Mo2WS6 (space group P-6m2, no. 187); r²SCAN (remark: signs depend on the cell's orientation); NLO coefficient d22 -6.67 pm/V
Ag2TeS3 (space group Cc, no. 9); r²SCAN (remark: signs depend on the cell's orientation); NLO coefficient d12 36.9 pm/V; NLO coefficient d13 33.8 pm/V; NLO coefficient d11 -24.2 pm/V; NLO coefficient d33 -21.0 pm/V; NLO coefficient d31 -12.1 pm/V; NLO coefficient d32 5.02 pm/V
AlYSe3 (space group Ama2, no. 40); r²SCAN (remark: signs depend on the cell's orientation); NLO coefficient d33 -12.9 pm/V; NLO coefficient d31 8.92 pm/V; NLO coefficient d32 -0.03 pm/V
α-quartz-type BAsO4; r²SCAN (remark: signs depend on the cell's orientation); NLO coefficient d11 1.92 pm/V
chalcopyrite CuAlS2 (space group I-42d); r²SCAN (remark: signs depend on the cell's orientation); NLO coefficient d14 -5.45 pm/V
TiPbO4 (space group I4_1md, no. 109); r²SCAN (remark: signs depend on the cell's orientation); NLO coefficient d33 4.23 pm/V; NLO coefficient d31 0.20 pm/V
V3NbO10 (space group P-4m2, no. 115); r²SCAN (remark: signs depend on the cell's orientation); NLO coefficient d31 -0.41 pm/V
HfAg4Te4 (space group I-42m, no. 121); r²SCAN (remark: signs depend on the cell's orientation); NLO coefficient d14 18.8 pm/V
In2ZnSe3S (space group P1, no. 1); r²SCAN (remark: signs depend on the cell's orientation); NLO coefficient d33 -1.41 pm/V; NLO coefficient d11 -0.85 pm/V; NLO coefficient d16 -0.48 pm/V; NLO coefficient d22 0.02 pm/V
Zn3SeS2 (space group Cc); r²SCAN (remark: signs depend on the cell's orientation); NLO coefficient d33 -15.3 pm/V; NLO coefficient d12 -10.7 pm/V; NLO coefficient d11 10.7 pm/V; NLO coefficient d32 7.66 pm/V; NLO coefficient d31 7.60 pm/V; NLO coefficient d13 -0.02 pm/V
Mg2GeSiN4 (space group Pmn21); r²SCAN (remark: signs depend on the cell's orientation); NLO coefficient d32 1.32 pm/V; NLO coefficient d33 -0.69 pm/V; NLO coefficient d31 -0.59 pm/V
TeOF2 (space group P21); r²SCAN (remark: signs depend on the cell's orientation); NLO coefficient d22 -0.87 pm/V; NLO coefficient d14 0.78 pm/V; NLO coefficient d23 -0.75 pm/V; NLO coefficient d16 0.19 pm/V
Sn2BaO3 (space group C2, no. 5); r²SCAN (remark: signs depend on the cell's orientation); NLO coefficient d22 -7.32 pm/V; NLO coefficient d14 -2.94 pm/V; NLO coefficient d23 -2.55 pm/V; NLO coefficient d16 -0.14 pm/V
Sb3AsS6 (space group Pmc2_1, no. 26); r²SCAN (remark: signs depend on the cell's orientation); NLO coefficient d31 73.6 pm/V; NLO coefficient d32 -13.7 pm/V; NLO coefficient d33 -6.79 pm/V
Zn3BO7P (space group Cm, no. 8); r²SCAN (remark: signs depend on the cell's orientation); NLO coefficient d11 -0.77 pm/V; NLO coefficient d13 0.62 pm/V; NLO coefficient d31 -0.35 pm/V; NLO coefficient d33 -0.22 pm/V; NLO coefficient d32 0.19 pm/V; NLO coefficient d12 0.18 pm/V
V2Ta2SrO11 (space group Cm, no. 8); r²SCAN (remark: signs depend on the cell's orientation); NLO coefficient d11 4.09 pm/V; NLO coefficient d12 1.32 pm/V; NLO coefficient d13 -1.13 pm/V; NLO coefficient d32 -0.74 pm/V; NLO coefficient d31 0.62 pm/V; NLO coefficient d33 -0.13 pm/V
chalcopyrite NaPN2 (space group I-42d, no. 122); r²SCAN (remark: signs depend on the cell's orientation); NLO coefficient d14 3.87 pm/V
IrCaNaH6 (space group F-43m, no. 216); r²SCAN (remark: signs depend on the cell's orientation); NLO coefficient d14 -4.55 pm/V
NbCsB2O6 (space group Pmn2_1, no. 31); r²SCAN (remark: signs depend on the cell's orientation); NLO coefficient d33 1.31 pm/V; NLO coefficient d31 -0.42 pm/V; NLO coefficient d32 -0.06 pm/V
ZnK2Br4 (space group P2_1, no. 4); r²SCAN (remark: signs depend on the cell's orientation); NLO coefficient d22 -0.97 pm/V; NLO coefficient d23 0.32 pm/V; NLO coefficient d16 0.24 pm/V; NLO coefficient d14 -0.01 pm/V
Ba3TiMoO8 (space group R3m); r²SCAN (remark: signs depend on the cell's orientation); NLO coefficient d31 -1.92 pm/V; NLO coefficient d33 0.70 pm/V; NLO coefficient d22 0.00 pm/V
PtNa2S2 (space group Cmc2_1, no. 36); r²SCAN (remark: signs depend on the cell's orientation); NLO coefficient d31 21.0 pm/V; NLO coefficient d33 6.71 pm/V; NLO coefficient d32 0.26 pm/V
SiP2Se6 (space group R3, no. 146); r²SCAN (remark: signs depend on the cell's orientation); NLO coefficient d22 -57.8 pm/V; NLO coefficient d33 -8.68 pm/V; NLO coefficient d11 -1.80 pm/V; NLO coefficient d31 0.39 pm/V
Sc2(SeO3)3·3H2O (space group R3c, no. 161); r²SCAN (remark: signs depend on the cell's orientation); NLO coefficient d33 -2.89 pm/V; NLO coefficient d31 0.78 pm/V; NLO coefficient d22 -0.20 pm/V